Calculated properties

crystal & case & theory & remark & result \\
\hline
bare Si(001)-2×1 & band of the antisymmetric C-H stretch of CH3 bonded to Si (2 modes per cell) at the reacting site after the step SiH3CH3(g) → SiH2CH3* + H* (at the two atoms of one dimer (bare Si and bare Ge)), 2.4 nm² surface cell & r2SCAN+rVV10 & not checked against measurements; this method's intensities are noisy on Si and Ge, and weak ones by twofold or more; the product may have lower forms & IR intensity per cell from the dynamic dipole normal to the surface 1.7 km/mol \\
(101) surface of α-cristobalite SiO$_2$ with 4.9 Q³ silanols/nm² & band of the Si-O stretch of OH bonded to Si (mixed with the bend of OH bonded to Si; motion of the slab's own bonds; 4 modes per cell) at the reacting site before the step O-H* + Hf(NEtMe)4 → O-Hf(NEtMe)3* + HNEtMe, 1.6 nm² surface cell & r2SCAN+rVV10 & not checked against measurements & IR intensity per cell from the dynamic dipole normal to the surface 370 km/mol \\
clean AlN(10-10) & band of the twist of NH2 bonded to Al and N (mixed with the rock of NH2 bonded to Al and N; one mode per cell) at the reacting site after the step N2H4(g) → N2H3* + H* (at two bonded surface atoms (bare Al and bare N)), 1.2 nm² surface cell & PBEsol & not checked against measurements; the product may have lower forms; rough, from few k-points & infrared intensity per cell, sum of the two in-plane polarizations 8.9 km/mol \\
β-Si$_3$N$_4$(0001) (NH$_2$: 6.0 nm⁻², NH: 6.0 nm⁻²) & band of the antisymmetric Si-N stretch of NH bonded to two Si (one mode per cell) at the reacting site before the step N-H* + Hf(NEtMe)4 → N-Hf(NEtMe)3* + HNEtMe, 1.5 nm² surface cell & PBEsol & not checked against measurements; less sure, as it couples to atoms that were held; rough, from few k-points & infrared intensity per cell, sum of the two in-plane polarizations 510 km/mol \\